CaTe₂O₅ (P2₁/c, #14), H interstitial, in the growth regime where the defect forms most readily / r2SCAN with HSE06 band edges / energy of defect formation with the Fermi level at the gap centre 0.65 eV
palladium ditelluride (P-3m1, #164), Sn in dilute solid solution / r2SCAN+rVV10 (remark: it replaces Te; with a chemical potential of -0.3 eV for the replaced atom) / heat of solution with respect to the pure elemental solute -0.36 eV
type-II clathrate germanium (100), terminated by 2 Ge, with 4 Ge beneath / DFT (r2SCAN) / isotropic part of the surface stress tensor (positive for tension) -0.6 N/m
V3Sn (Cmcm), (010) surface, ending in VSn over 2 V / DFT (r2SCAN) / local magnetic moment of the topmost V atoms 1.81 μB